First-principles data

Q: What does r²SCAN+rVV10 give for C₁₉H₁₈O₃ [Cc]?
A: The average partial charge on carbon by Bader partitioning is 0.13 e, the average partial charge on hydrogen by Bader partitioning is 0.06 e and the average partial charge on oxygen by Bader partitioning is -1.16 e.

Q: What does r²SCAN+U give for Ba₄Ta₃VO₁₂ [Im-3m]?
A: The nearest-neighbour bond length d(Ta–O) is 1.97 angstrom, the nearest-neighbour bond length d(V–O) is 2.12 angstrom and the nearest-neighbour bond length d(Ba–O) is 2.89 angstrom.

Task: estimate the r²SCAN result for Ti₃V₃Pt₂ [R32].
Answer: total magnetic moment per atom 0.00 μB per atom

Q: What does r²SCAN give for V₂MoFe [P4/mmm]?
A: The unscreened free-electron (Drude) plasma energy is 5.18 eV, the minimum unscreened plasma energy over polarizations is 5.06 eV, the lowest plasmon excitation energy is 12.64 eV, the opaque-surface solar absorptance α_sol is 38 %, the luminous transmittance of a 10 nm thick film is 12 % and the width of the hyperbolic frequency range is 0.00 eV.

Task: estimate the r²SCAN+U result for RaCoF₆ [P-1].
Answer: calculated bandgap energy 2.18 eV

Task: estimate the r²SCAN result for Mg₁₂Ga₆Al [R-3].
Answer: ΔE_f -0.06 eV/atom

Q: What does r²SCAN+rVV10 give for C₁₁H₈AgN₅O₃ [P-1]?
A: The electron mass 4° off the [011] direction is 2.1 m0 and the electron effective mass m* along a direction tilted 5° from the reciprocal axis a* is 15 m0.

Task: estimate the r²SCAN result for La₂Sc₂Ge₂O [I4/mmm].
Answer: ΔE_f -1.67 eV/atom

Q: What does r²SCAN give for TiCoAs [Pnma]?
A: The plasma energy is 0.95 eV, the RMS Fermi velocity is 1.70 ×10⁵ m/s, the ρ_0λ product is 103 ×10⁻¹⁶ Ω m², the lowest Drude plasma frequency is 0.84 eV, the Drude plasma energy (maximum over directions) is 1.06 eV and the ρ × λ (best axis) is 86.0 ×10⁻¹⁶ Ω m².

Task: estimate the r²SCAN result for SmAuGe [P6₃mc].
Answer: bulk modulus 95 GPa

Task: estimate the r²SCAN result for CaFe₆Al₆ [Immm].
Answer: mean Bader basin volume V_Bader of Ca 12.1 Å^3, mean Bader basin volume V_Bader of Fe 17.4 Å^3 and mean Bader basin volume V_Bader of Al 11.3 Å^3

Task: estimate the r²SCAN result for Ca₃Mg₇Au₄ [C2/m].
Answer: ΔE_f -0.54 eV/atom

Task: estimate the r²SCAN result for NbFeB [P-62m].
Answer: plasma energy 2.20 eV, RMS Fermi velocity 2.22 ×10⁵ m/s, ρ_0λ product 26.3 ×10⁻¹⁶ Ω m², lowest Drude plasma frequency 1.77 eV, Drude plasma energy (maximum over directions) 2.88 eV and ρ × λ (best axis) 16.9 ×10⁻¹⁶ Ω m²

Task: estimate the r²SCAN+rVV10 result for C3H8N4O2 [P21/c].
Answer: nearest-neighbour bond length d(H–N) 1.01 angstrom, nearest-neighbour bond length d(C–H) 1.09 angstrom, nearest-neighbour bond length d(O–N) 1.24 angstrom, nearest-neighbour bond length d(C–N) 1.32 angstrom and distance between nearest nitrogen atoms 1.32 angstrom

Task: estimate the r²SCAN result for Y2FeAu [P4/mmm].
Answer: ΔE_f -0.34 eV/atom

Q: What does r²SCAN give for Zr₄Co₂Ga₅ [P2/m]?
A: The N(E_F) is 0.45 per eV per atom.